Calculated properties

## Au2Pd3Ca (space group P6/mmm, No. 191)
RPBE results
DFT-RPBE adsorption energy of OH relative to that of OOH: -3.374 eV